Calculated properties

| Crystal | Symmetry | Functional | Total DOS at the Fermi energy calculated with SOC [per eV per atom] |
|---|---|---|---|
| intermetallic TaW4Mo4 | I4/mmm | r2SCAN | 0.40 |
| WPt9Ga2 | P4/mmm | r2SCAN | 0.46 |
| zirconium silver gold nitride Zr4AgAuN2 | Amm2 | r2SCAN | 0.28 |
| Au4Ga | Cmmm | r2SCAN | 0.32 |
| Pa2Br8F | Immm | r²SCAN+rVV10 | 1.00 |
| intermetallic LiSrTlSn | R3m | r2SCAN | 0.22 |
| intermetallic Ti3Pd2Pt | P4/mmm | r2SCAN | 0.73 |
| intermetallic Y3Ir2PdIn3 | P-62m | r2SCAN | 0.60 |